1. LuH₂, thin film exposing the (111) face, thickness ≈ 14 Å, N substituted for the outermost H: PBE density of states within about 0.2 eV of the Fermi level 0.613 states/eV per atom
2. PtNiSi₂ in Pmc2₁, orthorhombic: r2SCAN+rVV10 density of states within about 0.2 eV of the Fermi level 0.237 states/eV per atom
3. B19 WIr, (001)-oriented surface, 9.7 Å thin film: r²SCAN density of states within about 0.2 eV of the Fermi level 0.823 states/eV per atom
4. B20 NiSi in P213, (001) surface, 6.7 Å film: PBEsol density of states within about 0.2 eV of the Fermi level 0.377 states/eV per atom
5. MnFeSe₂ in P3̄m1, trigonal: PBE (remark: doubtful) density of states within about 0.2 eV of the Fermi level 0.419 states/eV per atom, spin polarisation near the Fermi level 33.67 %
6. HfTaSi in Fmmm, orthorhombic, (110)-oriented surface, 4.5 Å thin film: PBE density of states within about 0.2 eV of the Fermi level 0.752 states/eV per atom
7. WO2, (110) film, about 10 Å thick, with Se for the outermost O: PBE density of states within about 0.2 eV of the Fermi level 0.406 states/eV per atom
8. marcasite FeTe2 in Pnnm, (010) surface, 18.8 Å film: PBE (remark: doubtful) density of states within about 0.2 eV of the Fermi level 0.585 states/eV per atom
9. Au in Fm3̄m, cubic: MS2 density of states within about 0.2 eV of the Fermi level 0.280 states/eV per atom, mean Fermi velocity 13.56 10⁵ m/s
10. CaN2, (100) film, about 9 Å thick, with Ba for the outermost Ca: PBE+D3 density of states within about 0.2 eV of the Fermi level 0.622 states/eV per atom
11. WTiIr₂O₈ in Immm, orthorhombic, (001)-oriented surface, 9.8 Å thin film: r²SCAN density of states within about 0.2 eV of the Fermi level 0.272 states/eV per atom
12. CoNiSi₂ in Pmn2₁, orthorhombic, (010)-oriented surface, 15.4 Å thin film: WC density of states within about 0.2 eV of the Fermi level 0.579 states/eV per atom
13. fcc Ir in Fm3̄m, cubic, (001)-oriented surface, 21.1 Å thin film: PBE density of states within about 0.2 eV of the Fermi level 0.974 states/eV per atom
14. Fe₄Ni in I4/m, tetragonal, (110)-oriented surface, 4.5 Å thin film: PBE density of states within about 0.2 eV of the Fermi level 1.276 states/eV per atom, spin polarisation near the Fermi level -68.29 %, largest spin moment on one atom 2.890 μB
15. ScTaPt₂ in Amm2, orthorhombic, (010)-oriented surface, 4.4 Å thin film: PBEsol density of states within about 0.2 eV of the Fermi level 0.910 states/eV per atom
16. VGe₂As in R3m, rhombohedral, 2D slab, 3-layer: LDA density of states within about 0.2 eV of the Fermi level 0.582 states/eV per atom
17. ordered Sn₀.₅Ge₀.₅ in R3̄m, rhombohedral: r²SCAN density of states within about 0.2 eV of the Fermi level 0.150 states/eV per atom
18. 3R-NbS₂, 2D slab, 4-layer: LDA (VWN) density of states within about 0.2 eV of the Fermi level 0.929 states/eV per atom
19. h-TiAl₂, (100)-oriented surface, 5.9 Å thin film: r²SCAN density of states within about 0.2 eV of the Fermi level 0.577 states/eV per atom
20. CoAuSi₂ in Pmn2₁, orthorhombic: vdW-DF-cx density of states within about 0.2 eV of the Fermi level 0.353 states/eV per atom
21. ordered NiGe₀.₅Si₀.₅, thin film exposing the (100) face, thickness ≈ 9 Å, Sn substituted for the outermost Ge: PBE density of states within about 0.2 eV of the Fermi level 0.345 states/eV per atom
22. Fe3Ni2 in R-3m, (0001) surface, 12.1 Å film: PBEsol density of states within about 0.2 eV of the Fermi level 1.270 states/eV per atom, spin polarisation near the Fermi level -73.03 %, largest spin moment on one atom 3.014 μB
23. zinc-blende GaBi, (110)-oriented surface, 11.2 Å thin film: LDA (remark: doubtful) density of states within about 0.2 eV of the Fermi level 0.050 states/eV per atom
24. FeSi-type PtAl, (001)-oriented surface, 9.8 Å thin film: PBE density of states within about 0.2 eV of the Fermi level 0.334 states/eV per atom
25. LaYAl₆ in P6̄m2, hexagonal, (112̄0)-oriented surface, 9.6 Å thin film: r²SCAN density of states within about 0.2 eV of the Fermi level 0.517 states/eV per atom
26. Ru₂Rh in C2/c, monoclinic, (001)-oriented surface, 8.5 Å thin film: PBEsol density of states within about 0.2 eV of the Fermi level 1.215 states/eV per atom
27. Ti₃Se₄ in P6₃/m, hexagonal, (0001)-oriented surface, 8.9 Å thin film: PBEsol density of states within about 0.2 eV of the Fermi level 0.850 states/eV per atom
28. RuCuAl₄ in I422, tetragonal: r²SCAN density of states within about 0.2 eV of the Fermi level 0.461 states/eV per atom
29. TiNbSi₂ in Immm, orthorhombic: vdW-DF2 density of states within about 0.2 eV of the Fermi level 0.483 states/eV per atom, mean Fermi velocity 5.420 10⁵ m/s
30. CoSe in P6₃/mmc, hexagonal, (101̄0)-oriented surface, 9.2 Å thin film: PBEsol density of states within about 0.2 eV of the Fermi level 0.925 states/eV per atom
31. FeB-type HfSi, (100)-oriented surface, 3.4 Å thin film: r²SCAN density of states within about 0.2 eV of the Fermi level 0.798 states/eV per atom
32. WRuN in P4/nmm, tetragonal, (100)-oriented surface, 5.7 Å thin film: r²SCAN (remark: doubtful: the cells may differ in a second way, such as a distortion that only some of them made, so their differences needn't come from the stated change) density of states within about 0.2 eV of the Fermi level 0.808 states/eV per atom